First-principles data

LAK on r²SCAN geometries predicts that an In atom (neighbours O at 2.08, 2.12, 2.12, 2.16 and 2.39 Å; nearest metal Zn at 3.25 Å; 2.48 Å from the defect) at an O vacancy (charge +1; the missing O was bonded to 1 In, 1 Ga and 1 Zn; nearest metals Ga at 1.9 Å, Zn at 2.3 Å, In at 2.5 Å, Zn at 3.2 Å and In at 3.4 Å) in InGaZnO₄ with an amorphous structure (remark: a learned potential made the glass; it may ionize in a larger cell; this form is never the stable one in HSE06) has a spin-up minus spin-down s-electron count in the atomic PAW sphere of 0.007 electrons, a p-projected spin density integrated over the atomic PAW sphere of 0.002 electrons and a n_d↑ − n_d↓ in the atom's PAW sphere of 0.002 electrons.